DFT results

compound, symmetry, case, theory, remark, highest optical phonon frequency at Γ [cm-1]
2H-WTe2, -, +1% uniaxial strain along [0001], rev-vdW-DF2, without LO-TO splitting, 239
intermetallic NbRh2, Cmcm, on the lattice of WRh2, SevenNet-0 (machine-learned potential), without LO-TO splitting, 216
intermetallic LaAuPb, P63mc, -, PET-OMAD-S (machine-learned potential), without LO-TO splitting, 127
intermetallic Nb5Pt, Cmmm, -, DFT-PBEsol, without LO-TO splitting, 244
rubidium potassium technetium oxide Rb2KTcO4, I-4, -, r2SCAN+D3(BJ)-ATM, without LO-TO splitting, 806
lithium indium telluride LiInTe2, P-3m1, -, PET-OMat-S (machine-learned potential), without LO-TO splitting, 217
intermetallic TiW3, Fm-3m, -, DFT-r2SCAN, without LO-TO splitting, 297
intermetallic LaNi2In, R-3m, -, SevenNet-l3i5 (machine-learned potential), without LO-TO splitting, 200
manganese aluminum germanide MnAlGe, I4mm, -, PET-OMat-S (machine-learned potential), without LO-TO splitting, 390
intermetallic MnCoGa, I4mm, -, DFT-r2SCAN, without LO-TO splitting, 271
Ge1 Se1 Sn1 Te1, P4mm, -, DFT-PBEsol, without LO-TO splitting, 171
BiInO3, Pna21, +1% biaxial strain in the (010) plane, DFT-PBEsol, without LO-TO splitting, 563
intermetallic TiRhAg, C2/c, -, DFT-PBEsol, without LO-TO splitting, 250
magnesium niobium boride MgNb2B6, P6/mmm, -, BEEF-vdW, without LO-TO splitting, 859
Na1 S1 Sb1 Se1, R3m, -, PET-OMAD-S (machine-learned potential), without LO-TO splitting, 238
magnesium bismuth oxide MgBiO3, R-3, +2% biaxial strain in the (10-10) plane, DFT-r2SCAN, without LO-TO splitting, 555